crystal, method, remark, Nb-O distance in the transition state (breaking bond) [Å], magnitude of the transition state's imaginary frequency (rigid slab) [cm-1], net Bader charge on the adsorbate in the transition state [e], zero-point correction to the forward barrier [eV]
decomposition of surface-bound Nb(CH3O)3 to surface-bound Nb(CH3O)2 and CH3O on silicon-terminated NbSi2(10-12), rev-vdW-DF2, the surface itself rearranges, 2.65, 120, -0.48, -0.02